Formula  Space group  Case  Functional  Remark  Result
reaction IrCl3* + Si* → IrCl2* + SiCl* on Si-terminated IrSi(011) (axes b < a < c)  -  -  rev-vdW-DF2  this method missed its lab check; a bond is so stretched that an adsorbate may be little more than its pieces; the surface itself rearranges; a lower path, on which other bonds change too, may exist; the path may not begin at the reactant's pose  E_TS − E_IS, with the reactants adsorbed separately as the initial state 0.33 eV
4H-SiC  P63mc  interstitial N next to interstitial O, 4H polytype, charge +2, spin 1/2, about Cs symmetry, nucleus: N with 2 C at 1.39 to 1.43 Å and 1 Si at 1.68 Å, part of the defect and with the most spin  PBEsol on HSE06 geometries  -  a_iso(¹⁴N) 7.50 MHz; dipolar hyperfine coupling T of ¹⁴N (A∥ = A_iso + 2T) 15.0 MHz; ¹⁴N nuclear quadrupole coupling constant 2.84 MHz; net spin within the atom's Voronoi cell 0.258 electrons